First-principles data

| Crystal | Space group | System | Method | ¹¹B quadrupolar coupling constant C_Q [MHz] | Integrated spin magnetization in the atom's Voronoi volume [electrons] |
|---|---|---|---|---|---|
| BN | F-43m | vanadium (V, which isn't a vacancy) on B's site, charge +1, spin 1/2, about D2d symmetry, nucleus: B with 4 N at 1.56 to 1.57 Å, 3.62 Å from the atom with the most spin, mean of 2 alike | r2SCAN on HSE06 geometries | -0.13 | 0.000 |